Calculated properties

[rev-vdW-DF2//r²SCAN+rVV10] methylated amorphous SiO2 with 2.8 Si-CH3/nm² and 1.4 OH/nm² (model of SiOCH), bis(ethylcyclopentadienyl)ruthenium adsorbed on a full inhibitor layer of (tert-butyl)(dimethylamino)dimethylsilane (bound by SiMe2(tBu)(NMe2) + H* → SiC6H15* + C2H7N; 0.7 per nm²), 1.45 nm² cell (remark: not checked against measurements; one patch of a glass that a learned potential made; the slab may have a lower form): adsorption energy for molecular (undissociated) adsorption, negative if favorable = -0.75 eV
[r²SCAN+rVV10] β-Si3N4(0001) with 6.0 × 10¹⁴ cm⁻² OH and 6.0 × 10¹⁴ cm⁻² NH, bis(ethylcyclopentadienyl)ruthenium adsorbed, 1.50 nm² cell (remark: not checked against measurements; the slab has a lower form): adsorption energy for molecular (undissociated) adsorption, negative if favorable = -0.90 eV
[optB88-vdW//r²SCAN+rVV10] bare Ru(0001), tetrakis(dimethylamido)hafnium adsorbed on a full inhibitor layer of trimethoxy(propyl)silane (bound by Si(nPr)(OMe)3 → SiC6H15O3* + ½ H2; 1.9 per nm²), 1.57 nm² cell (remark: not checked against measurements): adsorption energy for molecular (undissociated) adsorption, negative if favorable = -0.96 eV
[optB88-vdW//r²SCAN+rVV10] pristine W(110), MoCl5 adsorbed on a full inhibitor layer of butyltrihydroxysilane (bound by Si(nBu)(OH)3 → SiC4H11O3* + ½ H2; 5.4 per nm²), less one molecule per cell,, 1.48 nm² cell (remark: not checked against measurements; includes a rearrangement of the surface; the adsorbed precursor is ionized, so this holds only at about one per cell; the reference layer relaxed to a lower form): adsorption energy for molecular (undissociated) adsorption, negative if favorable = -2.48 eV
[optB88-vdW//r²SCAN+rVV10] bare TiN(100) slab, (2,4-dimethylpentadienyl)(ethylcyclopentadienyl)ruthenium adsorbed on a full inhibitor layer of bis(dimethylamino)dimethylsilane (bound by SiMe2(NMe2)2 → SiC4H12N* + C2H6N*; 1.1 per nm²), less one molecule per cell,, 1.78 nm² cell (remark: not checked against measurements; its electronic state is in doubt): adsorption energy for molecular (undissociated) adsorption, negative if favorable = -1.29 eV
[rev-vdW-DF2//r²SCAN+rVV10] amorphous Al2O3 with 7.2 OH per nm², MoO2Cl2 adsorbed on a full inhibitor layer of hexafluoroacetylacetone (enol) (bound by Hhfac + OH* → C5HO2F6* + H2O; 2.7 per nm²), less one molecule per cell,, 1.11 nm² cell (remark: not checked against measurements; one patch of a glass that a learned potential made; the slab has a lower form): adsorption energy for molecular (undissociated) adsorption, negative if favorable = -0.48 eV
[rev-vdW-DF2//r²SCAN+rVV10] clean amorphous HfO2, MoO2Cl2 adsorbed, 1.19 nm² cell (remark: this method missed its lab check on desorption; one patch of a glass that a learned potential made): adsorption energy for molecular (undissociated) adsorption, negative if favorable = -2.62 eV
[RPBE//r²SCAN+rVV10] pristine Cu(111), acetylacetone (enol) adsorbed, 0.88 nm² cell (remark: not checked against measurements): adsorption energy for molecular (undissociated) adsorption, negative if favorable = 0.59 eV